DFT results

crystal, symmetry, theory, Al5N3O3–Ga5N3O3 mixing energy (Pmm2 endmembers as reference) [meV/atom]
Al4GaN3O3, "Pmm2, orthorhombic", DFT-LDA, -40.47
Al2Ga3N3O3, "Pmm2, orthorhombic", vdW-DF-cx, 21.17